{"compound": "amorphous InGaZnO4", "system": "Ga atom (bonded to 4 O; 3.55 Å from the defect) at an O vacancy holding one H (charge -1; as H on metal; the missing O was bonded to 2 Ga and 1 Zn; nearest metals Ga at 1.5 Å, Ga at 1.5 Å, Zn at 2.0 Å, Zn at 3.8 Å and In at 3.8 Å)", "method": "DFT (r2SCAN)", "remark": "not checked against measurements; a learned potential made the glass; metals trap two of the electrons, and in HSE06 such forms are almost never as stable as charge +1; without the cell's charged background, about 0.2 eV higher per unit of positive charge; with the core hole its sign may differ", "initial-state chemical shift of the Ga 1s binding energy from its mean in the defect-free film [eV]": 0.30, "Ga 1s binding energy shift without final-state effects, relative to the same atom in the absence of the defect [eV]": -0.04}
{"compound": "amorphous indium-gallium oxide (1:2 In:Ga)", "system": "Ga atom (bonded to 5 O; 3.92 Å from the defect) at an O vacancy (charge +2; the missing O was bonded to 1 In and 2 Ga; nearest metals Ga at 2.0 Å, Ga at 2.3 Å, In at 2.5 Å, Ga at 2.9 Å and Ga at 3.1 Å)", "method": "DFT (r2SCAN)", "remark": "not checked against measurements; a learned potential made the glass; without the cell's charged background, about 0.2 eV higher per unit of positive charge; with the core hole its sign may differ", "initial-state chemical shift of the Ga 1s binding energy from its mean in the defect-free film [eV]": 0.00, "Ga 1s binding energy shift without final-state effects, relative to the same atom in the absence of the defect [eV]": 0.13}